Compound	Symmetry	Case	Theory	Remark	Isotropic ¹¹⁵In hyperfine coupling a [MHz]	Axial ¹¹⁵In hyperfine coupling b (A∥ = a + 2b) [MHz]
InP	-	defect pair of substitutional S on the P site and a P vacancy defect, charge +1, spin 1/2, about C1 symmetry, nucleus: In with 3 P at 2.56 to 2.60 Å and 1 In at 3.22 Å, with the most spin	DD-PBE0 on HSE06 geometries	this charge is never the stable one; the isotropic part lacks core polarization	1792	81.4
bixbyite In2O3	Ia-3	defect pair of substitutional Mg on the In site and substitutional Ti on the In site, charge +1, spin 1/2, on the In site with 6 O at a mean 2.18 Å and the In site with 6 O at a mean 2.19 Å, about C1 symmetry, nucleus: In with 6 O at 2.12 to 2.36 Å, 2.36 Å from the atom with the most spin	DD-PBE0 on HSE06 geometries	a lower, rearranged state exists; the isotropic part lacks core polarization	-28.0	-1.36